Calculated properties

Compound; System; Theory; Remark; Result
initially clean m-HfO2(-111) with substitutional S_O at an areal density of 0.8 nm⁻²; reaction O(surface) + H2S(g) → S(surface) + H2O(g), surface unit cell of 1.31 nm²; RPBE//r²SCAN+rVV10; not checked against measurements; mean reaction energy between zero coverage and this coverage -0.26 eV
clean tungsten (110) surface; "pentakis(dimethylamido)tantalum adsorbed on a full inhibitor layer of bis(dimethylamino)dimethylsilane (bound by SiMe2(NMe2)2 → SiC4H12N* + C2H6N*; 1.3 per nm²), less one molecule per cell,, 1.48 nm² surface unit cell"; rev-vdW-DF2//r²SCAN+rVV10; "not checked against measurements; its electronic state is in doubt"; energy change on adsorption of the intact molecule (negative if bound) -1.04 eV